Computed values

LAK run on Ga4AlP5 in R3m finished: conduction-band effective mass = 0.35 m_e